{"formula": "Sc2InAlN4", "sg": "R-3m", "case": "-0.75% biaxial strain in the (0001) plane", "xc": "r2SCAN", "out-of-plane strain normal to (0001) [%]": 0.334}
{"formula": "HfSn2Te6", "sg": "P-3m1, trigonal", "case": "+1% equibiaxial strain in (0001)", "xc": "r²SCAN+D3(BJ)", "out-of-plane strain normal to (0001) [%]": -1.184}
{"formula": "RbLi2SbBr6", "sg": "R-3, rhombohedral", "case": "+1.6% equibiaxial strain in (0001)", "xc": "HSE06", "out-of-plane strain normal to (0001) [%]": -1.075}
{"formula": "TlGaSSe", "sg": "P63mc, hexagonal", "case": "+3.6% equibiaxial strain in (0001)", "xc": "rVV10", "out-of-plane strain normal to (0001) [%]": -2.695}
{"formula": "Ag3AuTeSe", "sg": "R3", "case": "+1.6% biaxial strain in the (0001) plane", "xc": "HSE06", "out-of-plane strain normal to (0001) [%]": -0.526}
{"formula": "InAlPSb", "sg": "R3m, rhombohedral", "case": "-2.4% equibiaxial strain in (0001)", "xc": "r2SCAN", "out-of-plane strain normal to (0001) [%]": 1.286}
{"formula": "ordered In0.2Ga0.8Sb", "sg": "R3m, rhombohedral", "case": "+1.2% equibiaxial strain in (0001)", "xc": "r2SCAN", "out-of-plane strain normal to (0001) [%]": -0.552}
{"formula": "Ca2AsPS6", "sg": "R3", "case": "+0.5% biaxial strain in the (0001) plane", "xc": "HSE06+D3", "out-of-plane strain normal to (0001) [%]": -0.188}
{"formula": "Sr2RuGa", "sg": "R3m, rhombohedral", "case": "+0.75% equibiaxial strain in (0001)", "xc": "r2SCAN", "out-of-plane strain normal to (0001) [%]": -0.440}
{"formula": "InSbGeTe4", "sg": "R3m", "case": "+1% biaxial strain in the (0001) plane", "xc": "r²SCAN+rVV10", "out-of-plane strain normal to (0001) [%]": -1.097}
{"formula": "ilmenite-type LiNbO3", "case": "+0.5% equibiaxial strain in (0001)", "xc": "r2SCAN", "out-of-plane strain normal to (0001) [%]": -0.149}
{"formula": "Hf3S3Se2Te", "sg": "P3m1, trigonal", "case": "+2.25% equibiaxial strain in (0001)", "xc": "r²SCAN+D3(BJ)", "out-of-plane strain normal to (0001) [%]": -1.093}
{"formula": "HgB2C8N8", "sg": "P-3m1", "case": "-1.5% biaxial strain in the (0001) plane", "xc": "HSE06+D3", "out-of-plane strain normal to (0001) [%]": 1.244}
{"formula": "HfTiSe2Te2", "sg": "P3m1, trigonal", "case": "+2% equibiaxial strain in (0001)", "xc": "r²SCAN+rVV10", "out-of-plane strain normal to (0001) [%]": -1.288}
{"formula": "gamma-MoC", "sg": "P-6m2, hexagonal", "case": "-2% equibiaxial strain in (0001)", "xc": "r2SCAN", "out-of-plane strain normal to (0001) [%]": 0.788}
{"formula": "NiAs-type MgSe", "sg": "P63/mmc", "case": "+2% biaxial strain in the (0001) plane", "xc": "r2SCAN", "out-of-plane strain normal to (0001) [%]": -0.706}